tetragonal MgCdGe2P4 [I-4, tetragonal], +2.4% biaxial strain in the (001) plane | vdW-DF | average electron effective mass 0.14 mₑ
delafossite-type CuTaN2, +1.6% biaxial strain in the (10-10) plane, other dimensions held | RPBE+U (remark: doubtful) | average electron effective mass 0.43 mₑ
21R-SiC, -0.75% uniaxial strain along [0001] | GFN1-xTB (tight binding) | average electron effective mass 0.57 mₑ [experiment: unstrained SiC (α, wurtzite, P63mc): electron mass = 0.6 m_e]
monoclinic Mg2CdZnO4 [Pm, monoclinic], +1.12% shear strain between [001] and [010] | r2SCAN meta-GGA | average electron effective mass 0.26 mₑ
Ge2SiN4 [I-42d] | DFT (PBEsol) | average electron effective mass 0.31 mₑ
monoclinic ordered GaP0.75As0.25 [Cm, monoclinic], -3% uniaxial strain along [010] | revPBE+D3(BJ) | average electron effective mass 0.19 mₑ
monoclinic WSSe [Cm, monoclinic], +1.6% biaxial strain in the (100) plane, other dimensions held | GFN1-xTB (tight binding) | average electron effective mass 0.60 mₑ
tetragonal GaZrTaO6 [P42nm, tetragonal], at 7.5 GPa | DFT (PBE) | average electron effective mass 0.88 mₑ
Tl2CO3 [P63/mcm] | DFT (PBE) | average electron effective mass 0.37 mₑ
NbReS4, sheet, +4.8% biaxial strain in its plane | r2SCAN meta-GGA | average electron effective mass 1.47 mₑ
trigonal ScInGaN3 [P3m1, trigonal], -2.4% biaxial strain in the (10-10) plane | SCAN (remark: doubtful: the cell isn't fully relaxed) | average electron effective mass 0.44 mₑ
trigonal CuBiO2 [P3m1, trigonal], at 4 GPa | DFT (PBE) | average electron effective mass 0.52 mₑ
InYAl2N4 [P-42m] | DFT (PBE) | average electron effective mass 0.21 mₑ
monoclinic ordered Sn0.25Si0.75O2 [C2/m, monoclinic], -0.5% biaxial strain in the (100) plane | WC | average electron effective mass 0.39 mₑ
ZrO2 [P42/nmc] | optB88-vdW | average electron effective mass 0.82 mₑ
trigonal Se, -1.5% uniaxial strain along [11-20] | revPBE+D3 | average electron effective mass 0.12 mₑ